Compound	Space group	Functional	L*	a* value	Color parameter b*	C*ab
Y2RuCu	P4/mmm, no. 123	DFT-r2SCAN	80	-4	8	9
Hf2CuZn3	Fmmm, no. 69	DFT-r2SCAN	76	2	10	10